Within scalar-relativistic Hartree-Fock, an isolated pair of neutral Br and Cs atoms (lowest electronic state found, relative to the separate atoms) (remark: not checked against measurements) is found to have an interaction energy ΔE_int at 0.3 Å of 11157.4 eV, an interaction energy ΔE_int at 0.35 Å of 7620.8 eV, an interaction energy ΔE_int at 0.4 Å of 5256.4 eV, an interaction energy ΔE_int at 0.45 Å of 3729.1 eV, an interaction energy ΔE_int at 0.5 Å of 2742.3 eV and an interaction energy ΔE_int at 0.6 Å of 1594.4 eV.

the Si + Cr system (two neutral atoms in free space) (lowest state found, referenced to the free atoms) was studied in scalar-relativistic LDA (remark: not checked against measurements), where its interaction energy ΔE_int at 1 Å equals 60.52 eV, its interaction energy ΔE_int at 1.1 Å equals 36.80 eV, its interaction energy ΔE_int at 1.2 Å equals 22.45 eV, its interaction energy ΔE_int at 1.3 Å equals 13.60 eV, its interaction energy ΔE_int at 1.4 Å equals 7.823 eV and its interaction energy ΔE_int at 1.5 Å equals 4.031 eV.

the P + Sb system (two neutral atoms in free space) (lowest state found, referenced to the free atoms) was studied in scalar-relativistic LDA (remark: not checked against measurements), where its interaction energy ΔE_int at 0.25 Å equals 8103.7 eV, its interaction energy ΔE_int at 0.3 Å equals 5404.0 eV, its interaction energy ΔE_int at 0.35 Å equals 3729.0 eV, its interaction energy ΔE_int at 0.45 Å equals 1893.5 eV, its interaction energy ΔE_int at 0.5 Å equals 1406.0 eV and its interaction energy ΔE_int at 0.6 Å equals 830.6 eV.

the Cs + W system (two neutral atoms in free space) (lowest state found, referenced to the free atoms) was studied in scalar-relativistic r2SCAN (remark: not checked against measurements; lacks spin-orbit coupling, which matters here), where its interaction energy ΔE_int at 1.2 Å equals 139.5 eV, its interaction energy ΔE_int at 1.3 Å equals 93.93 eV, its interaction energy ΔE_int at 1.4 Å equals 62.79 eV, its interaction energy ΔE_int at 1.5 Å equals 42.13 eV, its interaction energy ΔE_int at 1.6 Å equals 28.37 eV and its interaction energy ΔE_int at 1.8 Å equals 12.73 eV.

an isolated pair of neutral In and Sb atoms (lowest electronic state found, relative to the separate atoms) was studied in scalar-relativistic r2SCAN (remark: not checked against measurements), where its interaction energy ΔE_int at 0.35 Å equals 9277.9 eV, its interaction energy ΔE_int at 0.4 Å equals 6455.8 eV, its interaction energy ΔE_int at 0.45 Å equals 4693.5 eV, its interaction energy ΔE_int at 0.5 Å equals 3492.8 eV, its interaction energy ΔE_int at 0.6 Å equals 1985.5 eV and its interaction energy ΔE_int at 0.7 Å equals 1152.8 eV.

Within scalar-relativistic r2SCAN, the Ni + Ba system (two neutral atoms in free space) (lowest state found, referenced to the free atoms) (remark: not checked against measurements) is found to have an interaction energy ΔE_int at 0.3 Å of 9388.1 eV, an interaction energy ΔE_int at 0.35 Å of 6303.4 eV, an interaction energy ΔE_int at 0.4 Å of 4421.7 eV, an interaction energy ΔE_int at 0.45 Å of 3114.9 eV, an interaction energy ΔE_int at 0.5 Å of 2220.7 eV and an interaction energy ΔE_int at 0.6 Å of 1212.0 eV.

Within scalar-relativistic LDA, an isolated pair of neutral Ni and Cu atoms (lowest electronic state found, relative to the separate atoms) (remark: not checked against measurements) is found to have an interaction energy ΔE_int at 2 Å of -2.768 eV.

Within scalar-relativistic ωB97M-V, an isolated pair of neutral S and Tl atoms (lowest electronic state found, relative to the separate atoms) (remark: not checked against measurements; lacks spin-orbit coupling, which matters here) is found to have an interaction energy ΔE_int at 1.6 Å of 8.807 eV, an interaction energy ΔE_int at 1.8 Å of 1.389 eV, an interaction energy ΔE_int at 2 Å of -1.660 eV and an interaction energy ΔE_int at 2.2 Å of -2.694 eV.

Within scalar-relativistic CCSD(T), the Xe + Cs system (two neutral atoms in free space) (lowest state found, referenced to the free atoms) (remark: not checked against measurements) is found to have an interaction energy ΔE_int at 4 Å of 0.047 eV.

the C + Zr system (two neutral atoms in free space) (lowest state found, referenced to the free atoms) was studied in scalar-relativistic Hartree-Fock (remark: not checked against measurements), where its interaction energy ΔE_int at 0.125 Å equals 11125.4 eV, its interaction energy ΔE_int at 0.15 Å equals 8029.0 eV, its interaction energy ΔE_int at 0.2 Å equals 4688.6 eV, its interaction energy ΔE_int at 0.25 Å equals 3046.4 eV, its interaction energy ΔE_int at 0.3 Å equals 2040.5 eV and its interaction energy ΔE_int at 0.35 Å equals 1398.3 eV.

the Ca + Nb system (two neutral atoms in free space) (lowest state found, referenced to the free atoms) was studied in scalar-relativistic PBE0 (remark: not checked against measurements), where its interaction energy ΔE_int at 0.25 Å equals 8719.9 eV, its interaction energy ΔE_int at 0.3 Å equals 5764.8 eV, its interaction energy ΔE_int at 0.35 Å equals 3996.0 eV, its interaction energy ΔE_int at 0.4 Å equals 2757.6 eV, its interaction energy ΔE_int at 0.45 Å equals 1969.1 eV and its interaction energy ΔE_int at 0.5 Å equals 1452.8 eV.

Within scalar-relativistic r2SCAN, the Mo + Sb system (two neutral atoms in free space) (lowest state found, referenced to the free atoms) (remark: not checked against measurements) is found to have an interaction energy ΔE_int at 1.4 Å of 50.36 eV, an interaction energy ΔE_int at 1.5 Å of 33.43 eV, an interaction energy ΔE_int at 1.6 Å of 21.93 eV, an interaction energy ΔE_int at 1.8 Å of 7.796 eV, an interaction energy ΔE_int at 2 Å of 1.512 eV and an interaction energy ΔE_int at 2.2 Å of -1.036 eV.

an isolated pair of neutral Ca and Ge atoms (lowest electronic state found, relative to the separate atoms) was studied in scalar-relativistic ωB97M-V (remark: not checked against measurements), where its interaction energy ΔE_int at 0.5 Å equals 1180.6 eV, its interaction energy ΔE_int at 0.6 Å equals 640.3 eV, its interaction energy ΔE_int at 0.7 Å equals 381.1 eV, its interaction energy ΔE_int at 0.8 Å equals 243.6 eV, its interaction energy ΔE_int at 0.9 Å equals 161.4 eV and its interaction energy ΔE_int at 1 Å equals 106.8 eV.

the Au + Pb system (two neutral atoms in free space) (lowest state found, referenced to the free atoms) was studied in scalar-relativistic ωB97M-V (remark: not checked against measurements), where its interaction energy ΔE_int at 0.45 Å equals 8369.7 eV, its interaction energy ΔE_int at 0.5 Å equals 5837.7 eV, its interaction energy ΔE_int at 0.6 Å equals 3090.1 eV, its interaction energy ΔE_int at 0.7 Å equals 1757.8 eV, its interaction energy ΔE_int at 0.8 Å equals 1041.0 eV and its interaction energy ΔE_int at 0.9 Å equals 638.1 eV.

Within scalar-relativistic ωB97M-V, the O + I system (two neutral atoms in free space) (lowest state found, referenced to the free atoms) (remark: not checked against measurements) is found to have an interaction energy ΔE_int at 1.8 Å of -2.378 eV.

Within scalar-relativistic PBE0, an isolated pair of neutral H and Na atoms (lowest electronic state found, relative to the separate atoms) (remark: not checked against measurements) is found to have an interaction energy ΔE_int at 1.2 Å of 0.920 eV, an interaction energy ΔE_int at 1.3 Å of -0.058 eV and an interaction energy ΔE_int at 1.4 Å of -0.742 eV.